Relaxed structures from a DFT study of an In dangling bond (backed by two As and two O) near the interface of Al2O3 on In-terminated InAs(001)

They can include metastable forms and reference structures, such as a clean host or a free molecule. Learned potentials proposed many of the starting structures, and made any amorphous part.

A reaction's end (Al62As40H3In48O104, charge +1), relaxed in r2SCAN:
257
Lattice="12.2171 0 0 0 12.2171 0 -0.1269 -0.2775 28.9809" pbc="T T T"
In 3.286 5.436 0.022
In 2.687 0.174 0.328
In 8.955 6.131 0.543
In 6.309 8.737 0.501
In 11.945 9.041 0.484
In 6.168 2.97 0.6
In 9.216 11.846 0.621
As 1.383 4.182 1.437
As 4.442 7.315 1.637
As 1.46 10.574 1.781
As 10.733 1.328 1.903
As 4.408 1.483 1.86
As 7.404 10.599 1.983
As 7.558 4.566 2.104
As 10.646 7.408 2.058
In 0.086 5.797 3.226
In 3.008 8.96 3.199
In 2.864 3.012 3.32
In 9.167 2.931 3.363
In 9.062 9.04 3.377
In 0.026 12.056 3.443
In 5.903 12.152 3.433
In 5.912 6.034 3.466
As 1.508 7.435 4.791
As 1.49 1.424 4.93
As 7.566 1.414 4.867
As 4.414 4.449 4.93
As 10.72 4.423 4.879
As 7.524 7.546 4.914
As 4.449 10.491 4.862
As 10.621 10.548 4.899
In 9.111 5.976 6.319
In 12.157 8.949 6.332
In 6.029 2.936 6.39
In 6.038 9.067 6.435
In 2.989 12.063 6.399
In 9.074 12.082 6.401
In 12.151 2.896 6.453
In 2.968 6.01 6.467
As 4.526 1.375 7.925
As 10.588 1.391 7.948
As 7.573 4.489 7.885
As 10.613 7.466 7.914
As 1.434 10.523 7.874
As 1.438 4.448 7.974
As 4.561 7.507 7.966
As 7.555 10.585 7.98
In 2.99 2.904 9.437
In 9.081 2.979 9.421
In 9.083 8.995 9.436
In 3.034 9.087 9.395
In 12.125 12.039 9.401
In 12.083 5.926 9.485
In 6.077 5.962 9.496
In 6.042 12.124 9.512
As 1.515 7.491 10.828
As 1.411 1.374 10.94
As 7.564 1.512 10.989
As 4.535 4.387 10.985
As 10.612 10.537 10.96
As 4.47 10.617 11.014
As 10.558 4.419 11.086
As 7.588 7.503 11.053
In 0.097 9.069 12.332
In 9.144 -0.029 12.403
In 2.967 5.96 12.392
In 2.948 -0.034 12.533
In 12.103 2.813 12.532
In 5.993 9.038 12.505
In 6.027 2.933 12.626
In 9.06 5.989 12.657
As 11.171 7.202 13.769
As 7.339 10.91 13.808
As 1.557 4.303 13.948
As 4.388 7.499 13.938
As 1.423 10.595 14.007
As 10.642 1.267 14.181
As 4.462 1.396 14.183
As 7.45 4.539 14.229
H 10.631 8.067 14.86
H 8.49 7.86 15.04
In 8.903 9.541 15.255
In 8.748 2.591 15.39
In 2.941 9.121 15.534
In 3.271 3.247 15.574
In 0.183 5.712 15.586
In 5.744 6.026 15.686
In 11.983 11.725 15.704
In 5.801 11.951 15.746
O 7.178 1.349 16.053
O 4.729 10.107 16.136
O 10.863 9.961 16.188
O 4.069 4.968 16.561
O 6.573 7.7 16.74
O 10.917 5.198 16.795
O 1.489 6.676 16.973
O 1.178 0.033 17.221
O 3.946 7.617 17.181
Al 5.24 8.779 17.18
O 8.224 9.891 17.294
O 2.397 2.584 17.358
O 8.963 2.694 17.428
O 9.645 7.783 17.532
O 1.731 9.565 17.457
Al 3.116 6.081 17.643
Al 9.755 5.999 17.727
Al 7.227 1.365 17.817
O 11.469 1.756 17.777
O 8.129 5.343 17.79
Al 7.916 8.171 17.756
Al 10.724 9.208 17.79
Al 0.939 1.645 17.943
O 5.979 0.086 17.974
Al 1.307 8.014 18.122
Al 1.841 11.092 18.375
O 8.643 0.497 18.483
Al 8.212 3.798 18.567
O 5.749 9.604 18.612
Al 8.667 11 18.581
Al 9.995 1.781 18.711
O 6.717 2.817 18.744
O 11.949 8.412 18.849
O 10.428 10.664 18.776
O 3.414 11.407 18.901
Al 2.932 3.115 18.983
O 2.619 4.855 18.979
Al 5.091 11.205 19.005
O 2.43 7.348 19.297
O 7.517 7.692 19.388
O 5.493 5.149 19.464
O 9.993 5.938 19.474
O 1.592 2.1 19.609
O 9.205 3.072 19.866
O 0.776 11.509 19.865
Al 6.33 6.511 20.005
O 8.044 10.192 19.964
O 4.232 2.634 20.096
Al 5.786 3.554 20.069
Al 11.188 11.514 20.149
O 10.611 0.943 20.299
O 0.22 6.173 20.303
Al 6.538 9.178 20.264
O 11.549 3.393 20.441
Al 1.929 5.682 20.439
O 5.238 7.848 20.404
Al 11.11 5.035 20.49
Al 11.616 7.813 20.544
Al 3.526 7.924 20.556
O 5.532 10.774 20.774
Al 9.061 6.609 20.883
Al 0.818 2.793 21.044
O 9.88 8.162 20.975
O 2.957 9.437 21.231
O 7.456 6.084 21.304
Al 1.534 -0.057 21.401
Al 10.087 2.404 21.367
O 3.07 6.519 21.512
Al 8.925 9.736 21.459
O 10.6 10.543 21.518
O 3.291 0.087 21.605
O 6.689 3.596 21.588
O 1.706 4.223 21.578
O 5.921 1.093 21.667
Al 4.22 1.646 21.654
O 10.122 5.504 21.86
O 0.303 8.285 21.921
Al 4.072 10.654 21.949
O 7.344 8.821 21.97
O 0.825 1.395 22.103
O 8.765 1.687 22.348
O 8.273 11.185 22.344
Al 6.595 11.76 22.279
Al 1.642 9.343 22.5
O 0.838 10.944 22.455
Al 7.07 2.191 22.617
Al 7.07 5.147 22.765
O 3.811 2.709 22.938
O 10.998 2.982 22.907
O 5.258 5.178 22.997
Al 4.012 6.424 22.979
Al 11.418 10.777 23.097
O 4.814 7.933 23.175
O 5.356 10.945 23.186
Al 1.497 4.58 23.36
O 0.13 5.622 23.4
Al 6.525 8.161 23.418
Al 8.98 0.213 23.456
O 10.849 0.226 23.505
O 8.464 4.34 23.529
Al 10.454 4.962 23.584
O 3.013 10.406 23.596
Al 12.077 1.702 23.652
O 7.156 0.595 23.797
Al 0.016 7.434 23.794
O 1.79 8.229 23.822
Al 4.771 3.74 23.924
O 7.212 6.62 24.001
O 2.833 5.572 24.052
O 6.326 2.864 24.183
O 11.501 9.368 24.154
O 1.065 3.144 24.276
O 10.466 6.735 24.284
Al 4.256 11.324 24.464
O 8.934 11.342 24.949
O 6.57 9.087 24.989
O 4.483 0.704 25.06
Al 8.357 3.639 25.14
Al 2.675 9.173 25.058
O 0.643 0.902 25.23
Al 6.487 1.297 25.342
O 10.093 4.141 25.332
Al 7.49 10.477 25.549
O 4.506 4.527 25.557
Al 3.404 5.95 25.735
O 0.376 7.524 25.675
Al 7.317 6.409 25.794
O 3.569 7.751 25.772
O 4.21 10.16 25.79
O 8.179 2.016 25.899
Al 1.314 2.465 25.882
Al 11.994 9.276 25.887
Al 10.451 6.909 26.018
O 1.443 10.148 25.992
O 7.265 4.63 26.171
Al 5.2 8.441 26.193
O 6.446 11.746 26.224
O 11.396 10.925 26.391
Al 0.694 11.78 26.406
O 8.752 7.12 26.493
Al 9.717 11.182 26.548
Al 4.1 1.403 26.641
O 5.838 6.869 26.573
O 5.649 2.252 26.723
O 2.77 2.404 26.744
Al 5.671 4.05 26.781
Al 10.909 4.043 26.874
O 10.737 8.45 26.924
O 8.434 9.98 26.941
O 0.181 3.126 27.026
O 2.29 5.648 27.066
O 11.405 5.727 27.061
Al 5.113 10.986 27.126
Al 0.762 6.609 27.163
Al 8.734 1.792 27.606
O 4.045 -0.019 27.749
O 9.542 0.23 27.698
O 5.511 9.406 27.733
Al 9.111 8.581 27.764
O 10.055 2.914 27.942
O 0.965 0.353 27.988
H 9.114 5.051 28.052
O 5.026 4.261 28.41
O 0.972 7.608 28.526
O 7.557 1.56 28.845
In 11.935 2.032 28.807
O 8.03 7.742 28.938
O 10.019 9.756 28.971

A reaction's end (Al62As40H3In48O104, charge +1), relaxed in r2SCAN:
257
Lattice="12.2171 0 0 0 12.2171 0 -0.1269 -0.2775 28.9809" pbc="T T T"
In 3.284 5.461 0.013
In 2.674 0.2 0.319
In 6.303 8.742 0.504
In 11.942 9.062 0.532
In 6.164 3.023 0.616
In 8.948 6.132 0.584
In 9.226 11.837 0.643
As 1.364 4.215 1.43
As 4.426 7.338 1.653
As 1.448 10.614 1.799
As 10.72 1.374 1.88
As 4.399 1.509 1.854
As 7.392 10.608 1.995
As 10.617 7.445 2.097
As 7.53 4.6 2.154
In 2.991 8.994 3.233
In 2.843 3.03 3.328
In 0.063 5.83 3.26
In 9.147 2.953 3.395
In 9.027 9.062 3.445
In 5.887 12.173 3.448
In 5.88 6.063 3.514
In -0.003 12.104 3.458
As 1.477 7.478 4.822
As 7.54 1.439 4.894
As 10.691 4.459 4.912
As 4.422 10.533 4.896
As 10.6 10.592 4.93
As 1.462 1.462 4.96
As 4.375 4.473 4.96
As 7.482 7.572 4.981
In 5.996 2.959 6.429
In 9.085 6.004 6.391
In 12.124 8.993 6.388
In 9.049 12.118 6.448
In 12.13 2.945 6.501
In 2.936 6.049 6.5
In 5.978 9.096 6.501
In 2.959 12.103 6.453
As 7.53 4.508 7.941
As 1.404 10.562 7.937
As 4.486 1.425 7.987
As 10.562 1.437 7.989
As 1.411 4.509 8.021
As 4.485 7.546 8.04
As 10.579 7.516 7.979
As 7.515 10.622 8.012
In 2.972 2.993 9.51
In 9.039 2.995 9.489
In 9.023 9.044 9.509
In 2.947 9.107 9.514
In 12.101 12.098 9.465
In 6.004 -0.071 9.56
In 6.024 5.991 9.55
In 12.082 5.998 9.556
As 1.407 1.444 10.987
As 1.426 7.554 11.017
As 10.554 10.614 10.996
As 7.506 1.527 11.057
As 10.569 4.438 11.109
As 4.488 4.468 11.103
As 7.523 7.526 11.101
As 4.448 10.635 11.082
In 9.062 -0.014 12.496
In 12.138 9.123 12.488
In 2.934 0.01 12.571
In 12.081 2.843 12.606
In 9.079 5.991 12.643
In 2.954 6.065 12.573
In 5.846 8.968 12.612
In 6.002 2.966 12.706
As 7.424 10.713 13.926
As 1.456 4.4 14.043
As 1.262 10.816 14.024
H 7.682 7.516 14.085
As 10.699 7.59 14.052
As 10.596 1.313 14.234
As 4.495 1.374 14.261
As 7.46 4.551 14.256
As 4.411 7.445 14.256
H 7.333 7.729 14.709
In 9.298 9.52 15.232
In 2.924 9.39 15.354
In 8.856 2.754 15.544
In 0.064 5.989 15.528
In 3.238 3.234 15.586
In 6.006 11.963 15.789
In 11.963 11.978 15.961
O 7.319 1.462 16.22
In 6.088 5.803 16.264
O 11.085 10.05 16.31
O 4.713 10.122 16.254
O 4.176 4.817 16.618
O 10.764 5.495 16.718
O 6.767 7.863 16.656
O 1.61 6.621 16.93
Al 5.242 8.668 17.117
O 1.509 -0.024 17.197
O 8.346 10.193 17.19
O 2.449 2.581 17.423
O 1.864 9.463 17.4
O 7.868 5.312 17.493
Al 9.458 6.175 17.535
O 9.413 3.016 17.555
Al 3.186 5.931 17.639
O 4.301 7.295 17.592
O 9.48 7.97 17.591
O 11.638 1.35 17.67
Al 10.748 9.249 17.839
Al 7.773 8.635 17.917
Al 7.299 1.383 17.964
Al 1.131 1.508 18
O 6.124 0.057 18.071
Al 1.315 7.952 18.052
Al 2.003 10.964 18.333
O 6.021 9.502 18.515
O 8.803 0.682 18.581
Al 8.781 11.172 18.58
Al 10.356 1.996 18.748
Al 8.419 3.974 18.656
O 6.952 2.895 18.813
O 11.959 8.376 18.8
O 10.49 10.709 18.809
O 2.615 4.827 19.012
Al 5.24 11.076 18.964
O 3.561 11.153 18.952
Al 2.928 3.092 19.07
O 9.54 5.591 19.264
O 5.514 5.1 19.421
O 2.237 7.328 19.382
O 7.53 7.613 19.409
O 1.679 1.942 19.686
O 11.739 3.357 19.667
O 8.128 10.105 19.843
O 0.881 11.426 19.785
Al 6.242 6.505 19.988
O 4.32 2.593 20.067
O 9.343 3.15 20.064
Al 5.857 3.534 20.059
Al 11.317 11.477 20.143
Al 10.878 4.782 20.233
O -0.019 6.045 20.158
O 10.767 0.931 20.318
Al 6.577 9.108 20.316
Al 1.755 5.651 20.383
O 5.2 7.863 20.392
Al 11.626 7.719 20.493
Al 3.469 7.838 20.513
Al 8.934 6.593 20.722
O 5.624 10.671 20.743
O 9.883 8.085 20.821
Al 0.56 2.71 20.988
O 2.968 9.365 21.214
Al 1.653 -0.104 21.297
O 7.363 6.081 21.303
Al 9.971 2.16 21.395
Al 8.988 9.702 21.389
O 3.399 -0.005 21.546
O 1.497 4.186 21.51
O 3.01 6.424 21.471
O 10.647 10.493 21.483
O 5.97 1.023 21.633
Al 4.254 1.585 21.604
O 6.709 3.551 21.608
O 10.068 5.491 21.686
O 0.305 8.199 21.883
Al 4.111 10.557 21.898
O 7.399 8.8 21.971
O 0.999 1.303 22.06
O 11.32 2.809 22.324
O 8.323 11.184 22.264
Al 6.618 11.689 22.266
O 0.868 10.906 22.351
O 8.763 1.677 22.525
Al 1.648 9.297 22.452
Al 7.027 2.129 22.629
Al 7.025 5.131 22.75
O 3.856 2.627 22.905
Al 3.953 6.367 22.94
O 5.214 5.13 22.967
Al 11.468 10.776 23.048
O 4.804 7.865 23.121
O 5.377 10.849 23.148
Al 1.354 4.567 23.278
O -0.001 5.639 23.398
Al 6.507 8.126 23.409
Al 8.971 0.13 23.519
O 10.866 0.215 23.459
Al -0.002 1.599 23.52
O 8.488 4.418 23.485
Al 10.305 5.222 23.495
O 3.019 10.361 23.563
Al -0.003 7.477 23.745
O 7.128 0.493 23.806
O 1.779 8.2 23.796
Al 4.758 3.693 23.901
O 2.742 5.507 24.005
O 7.17 6.588 24.01
O 11.547 9.383 24.108
O 6.353 2.842 24.165
O 0.956 3.111 24.199
O 10.363 6.886 24.213
Al 4.269 11.274 24.417
O 4.507 0.652 25.02
Al 2.68 9.146 25.024
O 6.552 9.054 24.98
O 8.945 11.259 24.969
O 0.717 0.842 25.148
Al 8.363 3.62 25.072
O 10.131 4.114 25.174
Al 6.486 1.25 25.34
O 4.501 4.53 25.514
O 0.31 7.512 25.632
Al 7.47 10.437 25.57
Al 3.332 5.9 25.681
O 3.571 7.7 25.721
O 8.193 1.986 25.834
Al 1.304 2.436 25.799
Al 7.309 6.384 25.803
O 4.204 10.126 25.762
Al 11.992 9.29 25.86
Al 10.442 6.955 25.969
O 1.449 10.12 25.97
O 7.272 4.595 26.132
Al 5.187 8.399 26.201
O 6.439 11.719 26.239
O 11.404 10.947 26.359
Al 0.72 11.769 26.378
O 8.752 7.079 26.498
Al 4.09 1.382 26.582
O 2.787 2.422 26.603
O 5.86 6.856 26.618
Al 9.717 11.101 26.607
O 5.634 2.238 26.669
Al 5.661 4.037 26.749
Al 10.927 4.022 26.738
O 10.685 8.502 26.844
O 0.199 3.122 26.95
O 2.247 5.647 27.043
O 11.363 5.717 26.977
O 8.379 9.944 26.974
Al 0.717 6.601 27.128
Al 5.079 10.966 27.11
Al 8.728 1.786 27.559
O 4.008 -0.025 27.707
O 9.485 0.199 27.695
O 5.465 9.388 27.734
O 10.068 2.904 27.813
Al 9.095 8.552 27.763
O 0.975 0.381 27.944
H 9.122 5.013 28.121
O 5.005 4.256 28.374
O 0.892 7.633 28.469
O 7.542 1.66 28.796
In 11.934 2.074 28.765
O 10.04 9.777 28.912
O 8.028 7.74 28.952

A reaction's end (Al62As40H3In48O104, charge +1), relaxed in r2SCAN:
257
Lattice="12.2171 0 0 0 12.2171 0 -0.1269 -0.2775 28.9809" pbc="T T T"
In 3.286 5.442 0.021
In 2.687 0.188 0.326
In 6.308 8.745 0.505
In 11.943 9.042 0.499
In 6.162 3 0.612
In 8.947 6.133 0.553
In 9.224 11.839 0.631
As 1.379 4.19 1.438
As 4.438 7.322 1.637
As 1.459 10.583 1.781
As 10.73 1.339 1.899
As 4.408 1.493 1.861
As 7.405 10.6 1.991
As 7.551 4.58 2.126
As 10.635 7.413 2.069
In 0.076 5.801 3.236
In 3 8.964 3.206
In 2.855 3.012 3.327
In 9.159 2.93 3.372
In 9.052 9.038 3.402
In 0.018 12.062 3.446
In 5.897 12.154 3.437
In 5.896 6.045 3.482
As 1.5 7.438 4.799
As 1.481 1.425 4.94
As 7.562 1.409 4.874
As 10.713 4.421 4.886
As 4.401 4.452 4.939
As 7.511 7.543 4.938
As 4.445 10.49 4.867
As 10.62 10.551 4.91
In 9.096 5.96 6.338
In 12.152 8.95 6.349
In 6.022 2.934 6.392
In 2.984 12.059 6.408
In 9.069 12.079 6.418
In 12.14 2.895 6.469
In 2.945 6.004 6.482
In 6.023 9.068 6.457
As 4.521 1.376 7.927
As 7.569 4.458 7.909
As 10.599 7.458 7.917
As 1.43 10.527 7.891
As 10.575 1.394 7.968
As 1.423 4.441 7.998
As 4.538 7.501 7.98
As 7.547 10.583 7.996
In 3.018 9.083 9.421
In 12.121 12.049 9.419
In 6.045 -0.075 9.522
In 2.986 2.892 9.453
In 9.057 2.943 9.478
In 6.057 5.943 9.492
In 12.042 5.908 9.501
In 9.08 8.988 9.452
As 1.476 7.477 10.826
As 1.418 1.375 10.969
As 4.553 4.35 11.007
As 7.587 7.454 11.038
As 10.609 10.541 10.954
As 4.476 10.632 11.014
As 7.551 1.478 11.073
As 10.542 4.39 11.129
In 2.926 5.911 12.336
In 0.027 9.014 12.342
In 6.046 9.065 12.446
In 9.123 -0.104 12.472
In 2.95 -0.047 12.56
In 12.114 2.805 12.579
In 6.005 2.901 12.712
In 9.067 5.977 12.692
As 4.25 7.638 13.786
As 10.841 7.507 13.898
As 7.515 10.663 13.936
As 1.48 4.417 13.99
As 1.398 10.575 13.983
As 10.678 1.217 14.198
As 4.458 1.353 14.25
As 7.406 4.523 14.326
H 5.151 6.729 14.586
In 9.229 9.156 15.15
In 8.831 2.595 15.397
In 3.227 3.275 15.547
In 0.022 5.949 15.497
In 2.915 9.195 15.575
H 8.253 7.75 15.714
In 5.927 11.863 15.722
In 12.011 11.685 15.754
O 7.246 1.334 16.036
O 4.773 10.05 16.131
O 11.006 9.896 16.277
In 6.193 5.428 16.624
O 4.105 4.935 16.651
O 10.84 5.145 16.678
O 1.389 6.675 16.995
O 6.421 7.489 16.998
O 1.249 0.048 17.215
O 3.77 7.677 17.151
Al 5.176 8.705 17.21
O 2.381 2.622 17.35
O 8.318 9.857 17.276
O 9.065 2.706 17.449
O 1.741 9.603 17.475
Al 3.035 6.086 17.589
Al 7.95 8.158 17.64
O 8.07 5.256 17.675
Al 9.745 5.957 17.665
O 9.721 7.728 17.668
Al 7.264 1.336 17.791
O 11.494 1.674 17.809
Al 0.965 1.641 17.945
Al 10.738 9.202 17.865
O 6.023 0.062 17.953
Al 1.316 8.05 18.124
Al 1.869 11.115 18.393
O 8.667 0.476 18.474
Al 8.321 3.76 18.623
O 5.76 9.587 18.59
Al 8.684 10.974 18.56
Al 10.025 1.717 18.738
O 6.768 2.825 18.675
O 10.438 10.669 18.817
O 11.998 8.466 18.912
O 3.447 11.416 18.911
Al 2.923 3.153 18.966
O 2.608 4.891 18.98
Al 5.121 11.194 18.982
O 5.658 5.147 19.219
O 2.383 7.362 19.334
O 9.813 5.664 19.409
O 7.599 7.663 19.359
O 1.613 2.118 19.614
O 9.186 2.957 19.92
Al 6.351 6.534 19.946
O 0.802 11.516 19.875
O 4.259 2.68 20.048
Al 5.824 3.558 19.991
O 8.044 10.201 19.96
Al 6.559 9.174 20.23
Al 11.216 11.485 20.177
O 10.636 0.905 20.341
O 0.141 6.173 20.267
O 5.235 7.827 20.339
O 11.538 3.377 20.418
Al 1.881 5.719 20.424
Al 11.061 5.007 20.484
Al 11.644 7.842 20.571
Al 3.523 7.923 20.56
Al 9.009 6.615 20.779
O 5.548 10.762 20.757
O 9.894 8.132 20.894
Al 0.811 2.802 21.041
O 2.966 9.439 21.232
O 7.419 6.077 21.272
Al 1.548 -0.047 21.41
Al 10.102 2.353 21.392
Al 8.932 9.726 21.44
O 6.683 3.6 21.53
O 3.07 6.506 21.499
O 10.615 10.498 21.535
O 3.307 0.098 21.59
O 5.934 1.088 21.63
Al 4.237 1.66 21.61
O 1.67 4.253 21.566
O 10.089 5.549 21.83
O 7.357 8.798 21.942
Al 4.085 10.664 21.923
O 0.328 8.274 21.954
O 0.842 1.405 22.106
O 8.282 11.17 22.344
Al 6.604 11.754 22.262
O 8.765 1.681 22.375
Al 1.666 9.358 22.522
O 0.84 10.95 22.455
Al 7.068 2.195 22.581
Al 7.064 5.161 22.749
O 3.819 2.715 22.895
O 11.015 2.97 22.889
O 5.252 5.175 22.97
Al 4.005 6.423 22.97
O 4.819 7.93 23.123
Al 11.423 10.777 23.11
O 5.359 10.939 23.166
Al 1.475 4.595 23.352
O 0.107 5.638 23.396
Al 6.524 8.162 23.398
Al 8.974 0.203 23.466
O 10.85 0.224 23.502
O 8.463 4.353 23.5
Al 12.087 1.703 23.65
Al 10.428 5.019 23.565
O 3.013 10.414 23.589
O 7.141 0.579 23.782
Al 0.02 7.455 23.799
O 1.805 8.236 23.84
Al 4.769 3.738 23.901
O 2.821 5.578 24.042
O 7.205 6.62 23.988
O 6.331 2.868 24.143
O 11.516 9.373 24.166
O 1.069 3.153 24.271
O 10.454 6.768 24.277
Al 4.264 11.324 24.449
O 4.48 0.707 25.04
O 6.566 9.086 24.972
O 8.934 11.339 24.955
Al 8.357 3.638 25.111
Al 2.683 9.182 25.073
O 0.646 0.908 25.227
Al 6.483 1.296 25.318
O 10.087 4.16 25.306
O 4.507 4.532 25.533
Al 7.486 10.474 25.544
Al 3.397 5.949 25.725
O 0.373 7.527 25.678
Al 7.321 6.406 25.783
O 3.584 7.749 25.763
O 4.212 10.163 25.781
O 8.18 2.014 25.87
Al 1.317 2.475 25.876
Al 11.997 9.282 25.901
Al 10.451 6.918 26.014
O 1.446 10.156 26.004
O 7.264 4.625 26.144
Al 5.21 8.438 26.193
O 6.44 11.745 26.212
O 11.394 10.935 26.396
Al 0.693 11.79 26.41
O 8.751 7.115 26.491
Al 4.101 1.405 26.624
O 5.85 6.868 26.571
Al 9.711 11.174 26.559
O 5.647 2.258 26.686
O 2.775 2.411 26.732
Al 10.905 4.046 26.848
Al 5.669 4.052 26.763
O 10.731 8.457 26.919
O 8.423 9.972 26.937
O 0.182 3.139 27.014
O 2.288 5.652 27.06
O 11.398 5.728 27.052
Al 5.11 10.989 27.12
Al 0.756 6.607 27.164
Al 8.721 1.797 27.588
O 4.042 -0.013 27.737
O 9.509 0.226 27.701
O 5.51 9.409 27.728
Al 9.106 8.578 27.764
O 10.054 2.91 27.909
O 0.964 0.37 27.987
H 9.104 5.048 28.064
O 5.022 4.264 28.392
O 0.961 7.609 28.525
O 7.537 1.606 28.823
In 11.933 2.052 28.803
O 8.025 7.743 28.937
O 10.02 9.758 28.962
